Computed values

We ran r²SCAN+rVV10 on Li2BaBr4 (space group I-42d) and found that its mean Bader basin volume (Li) is 4.0 Å³, its mean Bader basin volume (Ba) is 26.9 Å³ and its mean Bader basin volume (Br) is 42.5 Å³. We ran DFT-r2SCAN on Fe3RhAl4 (space group P4/mmm) and found that its mean Bader basin volume (Fe) is 17.6 Å³, its mean Bader basin volume (Rh) is 21.6 Å³ and its mean Bader basin volume (Al) is 6.8 Å³.